Simulation summary

With PBE, we obtain for Sn6C5Ge (Cm) a density of states N(E) averaged over approximately EF ± 0.4 eV of 0.083 states/eV per atom.

With SCAN, we obtain for Ti7NiSi8 (Cm) a density of states N(E) averaged over approximately EF ± 0.4 eV of 0.457 states/eV per atom.

With PBEsol, we obtain for B7N6P (I-4m2) a density of states N(E) averaged over approximately EF ± 0.4 eV of 0.031 states/eV per atom.

Calculations on WGeSi (Amm2, orthorhombic) (-1% strain applied along the [010] axis) with r2SCAN (remark: doubtful) yield a density of states N(E) averaged over approximately EF ± 0.4 eV of 0.146 states/eV per atom.